{"compound": "CrPd₄Au₄", "space_group": "I4/mmm", "system": "neutral Cr-on-Au antisite (Cr_{Au}), 27-atom cell", "method": "GGA-PBEsol", "remark": "not the ground state", "density of states within about 0.4 eV of the Fermi level [states/eV per atom]": 0.840, "spin polarisation near the Fermi level [%]": 49.40, "net spin moment of the cell [μB]": 14.11, "largest spin moment on one atom [μB]": 3.297}
{"compound": "Sc₆OsTe₂", "space_group": "P6̄2m", "system": "substitutional P on the Te site (P_{Te}), 1 in 6", "method": "GGA-PBEsol", "substitution energy [eV]": -0.3}